Simulation summary

According to DFT-PBEsol, YAgTeS (space group Cmm2) has a mean electron mass of 0.35 electron masses.

At the DFT-PBEsol level, the (110) ordered Ba0.5Sr0.25Ca0.25 surface (space group F-43m) (t_film = 16.6 Å) (remark: doubtful) shows a density of states within about 0.2 eV of the Fermi level of 1.560 states/eV per atom.

At the DFT-r2SCAN level, Ga replacing Zn (site 2 of 2) in BaPdZn2 (space group R3m) (sublattice concentration 1/16) shows a lattice constant a of 4.455 Å, a lattice constant c of 17.00 Å, a mean distance from the doped site to its 6 nearest neighbours of 2.673 Å and a change in volume per atom of 0.220 %.

At the optB88-vdW level, the (001) VW2Si6 surface (space group C222) (t_film = 12.9 Å) (remark: doubtful: it includes the strain energy of another functional's geometry) shows a surface energy of 2.2 J/m².

At the MACE-MPA-0 (machine-learned potential) level, a neutral N interstitial in Hf3Co2Zn3 (space group P31m) (24-atom cell, from the pure elements) shows a defect formation energy of -0.9 eV.

At the DFT-r2SCAN level, molybdenum monoarsenide (MoAs) (space group P-6m2) shows a density of states within about 0.4 eV of the Fermi level of 0.446 states/eV per atom.

At the DFT-PBEsol level, the (010) surface of Ba2CoN2 (space group C2/m) (11.2 Å film) shows a mean distance to the nearest neighbour of 2.113 Å, a distance between the film's outermost nuclei of 8.496 Å and a shortest distance between two atoms of 1.784 Å.

At the HSE06+D3 level, a neutral native Cd interstitial in CdSn3Zn2O6 (space group Pm) (cell size N_atoms = 24) shows a calculated widest gap near the Fermi level of 0.733 eV and a calculated gap between filled and empty levels of 0.733 eV.

According to PET-MAD-S 1.6 (machine-learned potential), the (110) RuPdZnGa surface (space group F-43m) (t_film = 8.5 Å) has a surface energy of 1.7 J/m².

At the DFT-PBEsol level, the (110) Co8Si surface (space group I4/mmm) (t_film = 5.2 Å) shows a density of states within about 0.2 eV of the Fermi level of 1.498 states/eV per atom, a spin polarisation near the Fermi level of -75.99 % and a largest spin moment on one atom of 1.721 μB.

According to DFT-r2SCAN, AuCuSn2 (space group R-3) has an energy of formation of -0.1 eV per atom.

At the DFT-r2SCAN level, the neutral Ba vacancy in K2BaThS4 (space group P2/m) (cell size N_atoms = 32) shows a net spin moment of the cell of 2 μB and a largest spin moment on one atom of 0.285 μB.